{"compound": "S substituting for Co at the Σ9 (221)[1-10] symmetric tilt grain boundary in fluorite CoSi2", "system": "boundary loaded with 2.36 solute atoms per nm²", "method": "r²SCAN", "remark": "the solute's site lies off the boundary plane; the solute changed the boundary's structure", "min. S-Si interatomic distance, d_min [angstrom]": 2.28, "net atomic charge of the S solute from Bader analysis [e]": -1.49, "segregation-induced normal expansion of the grain boundary, relative to the undecorated boundary [angstrom]": 0.18}
{"compound": "cubic RuSi", "space_group": "Pm-3m, No. 221", "system": "S_{i} migration, S surrounded by 3 Si and 2 Ru at the rate-determining saddle point for three-dimensional diffusion", "method": "r²SCAN", "closest S-Si contact [angstrom]": 2.02, "closest S-Ru contact [angstrom]": 2.08, "distance between the S atom and the closest Si site of the perfect lattice [angstrom]": 1.54, "S jump distance [angstrom]": 1.67}